Simulation summary

crystal	symmetry	system	functional	remark	result
monoclinic In6NPAs4	Pm	point defect Va_In^0 (site 1 of 6), 24 atoms per supercell, pure elements as reference	DFT-PBEsol	-	defect formation enthalpy ΔH_f 3.26 eV
ZrSi3O8	Cmmm	neutral Si vacancy (site 2 of 2), 24-atom cell, from the pure elements	DFT-r2SCAN	-	defect formation enthalpy ΔH_f 12.78 eV
orthorhombic Ba5Se4Te	Immm	(100) facet, 9.4 Å thick	DFT-HSE06	-	mean nearest-neighbor separation 3.167 angstrom; distance between the top and bottom atomic planes of the slab 7.424 angstrom; minimum interatomic distance 3.133 angstrom
CsHF	C2/m	neutral Cs vacancy, 24-atom cell, from the pure elements	DFT (LDA)	doubtful: it includes the strain energy of another functional's geometry	defect formation enthalpy ΔH_f 4.74 eV
Ba2ZnAl	R3m	(11-20) surface, 6.7 Å film	DFT-r2SCAN	-	E_surf 0.52 J/m²
SrCaMo2O8	I-4m2	Ta substituting for Mo (site 1 of 2), 1 in 8	DFT-HSE06	-	substitutional energy 0.69 eV
TiWO3	C2/m	(100) surface, 20.8 Å film	DFT-HSE06	-	DOS near E_F (about ±0.2 eV) 0.234 states/eV per atom
tetragonal Fe2Co4CGe2	I4/mmm	(101) facet, 12.4 Å thick	DFT-r2SCAN	doubtful	work function φ 4.71 eV